DFT results

| crystal | functional | remark | result |
|---|---|---|---|
| Fm-3m Al(111) on Pnma LaGaO3(110), fit 3 | r2SCAN+rVV10 with HSE06 band edges | this method failed a lab check: a barrier's change between two metals on one substrate | electron barrier 1.61 eV; hole barrier 3.90 eV |
| CuPd(110) deposited on K2NiF4-structured Sr₂TiO₄(001) | r2SCAN+rVV10 | this method failed a lab check: a work of adhesion's change between two substrates | work of separation 1.08 J/m²; work of adhesion (at most twice the metal's surface energy) 1.08 J/m²; contact angle 116 degrees |